r2SCAN ΔSCF on r2SCAN+rVV10 geometries gives a surface O atom (bonded to 3 La, and to In of the adsorbate; 0.8 Å below the adsorbate-free surface's top heavy atom) beside the adsorbed product of the step O-H* + InMe3 → O-InMe2* + CH4 on hydroxylated h-La₂O₃(0001) with 10.0 OH nm⁻² (coverage 0.83 per nm²) (remark: its lab check passed, but had no case like this; one of several forms of this termination; the surface is metastable, as it has a lower form; the substrate's O line converged slowly; the product may have lower forms) an initial-state part of the O 1s shift (relative to the substrate's own line) of 0.36 eV.
HSE06 on r2SCAN geometries gives a Ga atom (bonded to 4 O; to 5 O without the defect; 2.36 Å from the defect) at an O vacancy (charge +2; the missing O was bonded to 3 Ga; nearest metals Ga at 2.4 Å, Ga at 2.7 Å, Ga at 2.8 Å, Ga at 3.0 Å and Ga at 3.0 Å) in non-crystalline Ga₂O₃ (remark: such values missed their lab check; a learned potential made the glass) a quadrupole coupling C_Q of ⁷¹Ga of -13.4 MHz.
DFT (r2SCAN) gives a Zn atom (bonded to 4 O; 3.32 Å from the defect) at an O vacancy (charge +2; the missing O was bonded to 4 Zn; nearest metals Zn at 1.9 Å, Zn at 2.0 Å, Zn at 2.1 Å, Zn at 2.9 Å and Zn at 3.3 Å) in amorphous indium zinc oxide with an atomic In:Zn ratio of 1:5 (remark: not checked against measurements; a learned potential made the glass; without the cell's charged background, about 0.2 eV higher per unit of positive charge; with the core hole its sign may differ) an initial-state Zn 1s binding-energy shift (relative to its element's mean in the defect-free film) of 0.12 eV and an initial-state Zn 1s binding-energy shift (relative to the same atom without the defect) of 0.07 eV.
DFT (r2SCAN) predicts that Cr at the Σ9 (114)[1-10] symmetric tilt grain boundary in bcc Mo (substituting on the most compressed Mo site, one solute atom per 0.84 nm²) (remark: this method missed its lab check) has a segregation energy from a substitutional site in bulk Mo (negative if bound) of -0.73 eV.
DFT (r2SCAN) gives Hf₀.₅Zr₀.₅O₂:(Y,P) in the polar Pca2₁ phase, on 3.12% and 3.12% of cation sites respectively (stress-free, one quasi-random Hf15Zr15YPO64 cell, uniform polarization reversal through the tetragonal structure) (remark: not checked against measurements; probably an upper bound) a switching barrier of 30.8 meV per formula unit.
DFT (r2SCAN) predicts that a normal Si–Si bond plus 2 extra H atoms near the interface of SiO₂ with Si₀.₅Ge₀.₅(001) pseudomorphically strained to Si (1.6 Å into the Si0.5Ge0.5 from interface 1) (remark: one site in one model; includes a wider rearrangement of the stack; its depth differs with its charge; not checked against measurements) has a binding energy (positive if bound) relative to 2 separate atoms of interstitial H 8.4 Å into the Si0.5Ge0.5 (Fermi level at the VBM of Si0.5Ge0.5) of 2.85 eV, a binding energy (positive if bound) relative to 2 separate atoms of interstitial H 8.4 Å into the Si0.5Ge0.5 (Fermi level at mid-gap of Si0.5Ge0.5) of 2.60 eV and a binding energy (positive if bound) relative to 2 separate atoms of interstitial H 8.4 Å into the Si0.5Ge0.5 (Fermi level at the CBM of Si0.5Ge0.5) of 2.18 eV.
hybrid DFT (HSE06) gives a Sb atom occupying a N lattice site (Sb_N) in wurtzite aluminum nitride (charge -1, spin 1/2, about Cs symmetry, nucleus: Al with 3 N at 1.92 to 1.93 Å, 1 Sb at 2.41 Å and 2 Al at 2.61 to 2.63 Å, with the most spin) a quadrupole coupling eQVzz/h of ²⁷Al of -6.37 MHz, a field-gradient asymmetry η of 0.32, a net spin on the atom (in its Voronoi cell) of 0.294 electrons, a net s spin on the atom (in its PAW sphere) of 0.035 electrons, a net p spin on the atom (in its PAW sphere) of 0.068 electrons and a net d spin on the atom (in its PAW sphere) of 0.023 electrons.
HSE06 on r2SCAN geometries gives an O atom (neighbours Zn at 2.01 Å (which has 4 O), In at 2.09 Å (5 O), In at 2.14 Å (6 O), Zn at 2.16 Å (3 O); 2.92 Å from the defect) at an O vacancy with one H 2.8 Å away (charge -1; as H on metal; the missing O was bonded to 2 Ga and 2 Zn; the metals nearest to the vacant site are Ga at 1.5 Å, Ga at 1.6 Å, Zn at 2.5 Å, Zn at 2.8 Å and Ga at 3.6 Å) in amorphous InGaZnO4 of low density (5.24 g/cm³) (remark: such values missed their lab check; a learned potential made the glass; metals trap two of the electrons, and in HSE06 such forms are almost never as stable as charge +1) a quadrupole coupling C_Q of ¹⁷O of 2.75 MHz and a field-gradient asymmetry η of 0.78.